Calculated properties

We ran HSE06 on r²SCAN+rVV10 geometries on a free-standing (100) film of 8 cation layers cut from tetragonal (P42/nmc) Hf0.5Zr0.5O2 (indexed on a 3.6 × 3.6 × 5.2 Å cell, Hf and Zr in alternate planes, with 1 × (O replaced by NH) on each face per 37 Å² cell) (remark: not checked against measurements; the film left that phase as it relaxed, and what it became depends on the search; sensitive to the arrangement of H; the k-mesh can miss a band edge) and found that its ionisation energy (mean of both faces) is 5.87 eV, its electron affinity (mean of both faces) is 1.19 eV and its calculated band gap (counting any surface states) is 4.68 eV.